First-principles data

Ge1 Ni1 Si1 Ti1 in Pm, monoclinic by LDA → density of states within about 0.4 eV of the Fermi level 0.577 states/eV per atom
Ge1 Nb2 Si1 Ta1 in Cmmm, orthorhombic, periodic 2/2 multilayer by LDA → density of states within about 0.4 eV of the Fermi level 0.553 states/eV per atom
C11b Cr<sub>2</sub>Al by rSCAN → density of states within about 0.4 eV of the Fermi level 0.718 states/eV per atom
Hf2 Zn1 in I4/mmm, tetragonal by vdW-DF3-opt1 → density of states within about 0.4 eV of the Fermi level 0.752 states/eV per atom
Co2 Mn1 in Fd-3m, cubic by AM05 → density of states within about 0.4 eV of the Fermi level 1.057 states/eV per atom, spin polarisation near the Fermi level -53.22 %, largest spin moment on one atom 3.443 μB
Ta2Mo3W3 in Pmmn, 2 + 2 superlattice by OFR2 → density of states within about 0.4 eV of the Fermi level 0.445 states/eV per atom
Ca1 Ga3 Li1 in I-4m2, tetragonal by HSE → density of states within about 0.4 eV of the Fermi level 0.295 states/eV per atom
Ba1 Ca1 Mg1 Sr1 in Pmm2, orthorhombic, periodic 3/3 multilayer by GGA-PBEsol → density of states within about 0.4 eV of the Fermi level 1.176 states/eV per atom
Co2 Ga1 Nb2 in P4/mbm, tetragonal by N12 → density of states within about 0.4 eV of the Fermi level 0.652 states/eV per atom
Ta1 Ti1 in Pmmn, orthorhombic by TASK → density of states within about 0.4 eV of the Fermi level 1.200 states/eV per atom
Ti3MoCu2 in P4/mmm by r²SCAN → density of states within about 0.4 eV of the Fermi level 1.074 states/eV per atom
Pt2 Si4 Ti1 Zr1 in Amm2, orthorhombic, periodic 1/1 multilayer by GGA-PBEsol → density of states within about 0.4 eV of the Fermi level 0.312 states/eV per atom, highest zone-centre vibration of the computed cell 485.1 cm⁻¹
Nb1 S1 Ta1 in P2<sub>1</sub>/m, monoclinic, periodic 2/2 multilayer by r²SCAN+D3(BJ) → density of states within about 0.4 eV of the Fermi level 0.511 states/eV per atom
Pd2 V1 in Immm, orthorhombic by HSE → density of states within about 0.4 eV of the Fermi level 0.590 states/eV per atom
Ba2 Co1 Fe1 La4 in R3m, rhombohedral, periodic 1/1 multilayer by WC → density of states within about 0.4 eV of the Fermi level 1.127 states/eV per atom
Cu4 Pd3 Pt3 in P2/c, monoclinic, periodic 2/2 multilayer by GGA-PBEsol → density of states within about 0.4 eV of the Fermi level 0.839 states/eV per atom, shear modulus (Hill average) 73.79 GPa, Young's modulus (Hill average) 198.6 GPa, Poisson's ratio (Hill average) 0.345, longitudinal speed of sound in a polycrystal 4.695 km/s, transverse speed of sound in a polycrystal 2.281 km/s
TbYCuInC in Pmmm, 3 + 3 superlattice by HSE → density of states within about 0.4 eV of the Fermi level 0.508 states/eV per atom, spin polarisation near the Fermi level 1.22 %, largest spin moment on one atom 6.032 μB
CaAuZn in Pnma by GGA-PBEsol → density of states within about 0.4 eV of the Fermi level 0.524 states/eV per atom, shear modulus (Hill average) 20.52 GPa, Young's modulus (Hill average) 56.05 GPa, highest zone-centre vibration of the computed cell 206.3 cm⁻¹, Poisson's ratio (Hill average) 0.366, longitudinal speed of sound in a polycrystal 3.450 km/s
Rh3 Sb1 in Pm-3m, cubic by optB88-vdW (remark: doubtful: the average over energy may be far from the value at the Fermi level itself, and can even change the other way) → density of states within about 0.4 eV of the Fermi level 0.749 states/eV per atom
Co1 Mn1 Zn2 in P4/mmm, tetragonal by GGA-PBEsol → density of states within about 0.4 eV of the Fermi level 0.690 states/eV per atom, spin polarisation near the Fermi level -47.41 %, largest spin moment on one atom 3.044 μB, orbital moment of the most magnetic element 0.015 μB, shear modulus (Hill average) 56.63 GPa, Young's modulus (Hill average) 150.2 GPa
Zr2Rh in I4/mmm by revTPSS → density of states within about 0.4 eV of the Fermi level 0.832 states/eV per atom
S1 Se1 Ta1 in R3m, rhombohedral, periodic 1/1 multilayer by LDA → density of states within about 0.4 eV of the Fermi level 0.646 states/eV per atom
Heusler Co<sub>2</sub>FeGa by r²SCAN → density of states within about 0.4 eV of the Fermi level 0.465 states/eV per atom, spin polarisation near the Fermi level -20.09 %, largest spin moment on one atom 2.962 μB, orbital moment of the most magnetic element 0.038 μB
Ga1 Pt2 Zr1 in P6<sub>3</sub>/mmc, hexagonal by GGA-PBEsol → density of states within about 0.4 eV of the Fermi level 0.434 states/eV per atom
Pd1 Se1 Te1 in P3m1, trigonal, periodic 1/1 multilayer by mBEEF → density of states within about 0.4 eV of the Fermi level 0.412 states/eV per atom
B1 Mn2 in I4/mcm, tetragonal by v2-sregTM → density of states within about 0.4 eV of the Fermi level 0.968 states/eV per atom
C2 Nb1 Sc1 in P6<sub>3</sub>/mmc, hexagonal by optPBE-vdW → density of states within about 0.4 eV of the Fermi level 0.277 states/eV per atom
Au1 W1 Zr2 in P4/mmm, tetragonal by vdW-DF3-opt1 → density of states within about 0.4 eV of the Fermi level 0.814 states/eV per atom
Al1 Co2 Fe1 Ga1 Hf1 Ir2 in Pm, monoclinic, periodic 2/2 multilayer by HSEsol → density of states within about 0.4 eV of the Fermi level 0.148 states/eV per atom, spin polarisation near the Fermi level 97.18 %, largest spin moment on one atom 3.405 μB
SrLaRh in Cmcm by BEEF-vdW → density of states within about 0.4 eV of the Fermi level 0.764 states/eV per atom
Hf1 Pb2 in Cmcm, orthorhombic by rMS-RPBEl → density of states within about 0.4 eV of the Fermi level 0.455 states/eV per atom
HfZrNi2Si2Ge2 in Pmm2, 1 + 1 superlattice by GGA-PBEsol → density of states within about 0.4 eV of the Fermi level 0.613 states/eV per atom